First-principles data

tetragonal BaAu3Ge (P4/nmm, tetragonal)
functional: PBEsol
density of states within about 0.4 eV of the Fermi energy: 0.382 states/eV per atom

La2Y4Sn3O2 (I4/mmm), (101) surface, 13.7 Å film
functional: r2SCAN
calculated Eg: 0.00 eV

orthorhombic ordered LaRh2Ga1.5Al0.5 (C222, orthorhombic)
functional: MGGAC
density of states within about 0.4 eV of the Fermi energy: 0.537 states/eV per atom

Ca4Ir (Pm-3m), neutral Ca vacancy (12-fold site), 40-atom cell, Ca-rich
functional: HSE06
remark: doubtful: it includes the strain energy of another functional's geometry
formation enthalpy: 0.30 eV

tetragonal CrAu8 (I4/mmm, tetragonal)
functional: HSE06
density of states within about 0.2 eV of the Fermi energy: 0.238 states/eV per atom
spin polarization ratio near the Fermi energy: -16.40 %
max. atomic spin moment ms: 4.130 Bohr magnetons

hexagonal DyAgSn (P63mc, hexagonal)
functional: PBEsol
remark: doubtful: the run may have ended in a false, metastable or unconverged electronic or spin state
net magnetic moment μ: 1.60 Bohr magnetons per atom

rhombohedral Tl2MnSnCl6 (R-3, rhombohedral)
functional: BEEF-vdW
remark: not the ground state
max. atomic spin moment ms: 4.417 Bohr magnetons

BaCuBi (P-6m2), (11-20) surface, 9.3 Å film
functional: HISS
ionization potential (IP): 3.53 eV

B6PAs3Sb2 (P3m1)
functional: r2SCAN
a-axis length: 3.472 Å
c: 17.01 Å

Ca2Ru3CoB4 (P-4m2), Cu substituting for Ru (site 3 of 3), 1 in 12
functional: r2SCAN
a-axis length: 3.850 Å
c: 9.864 Å
average distance from the dopant site to its 4 nearest neighbors: 2.128 Å
atomic volume change ΔΩ/Ω0: -1.437 %

ThPd2Ge2, (100) slab, film thickness ~8 Å
functional: PBEsol
work function Φ: 4.23 eV

orthorhombic AgCu6 (010) surface (Immm, orthorhombic), film 7.0 angstroms in thickness
functional: r2SCAN
surface energy: 1.59 J/m^2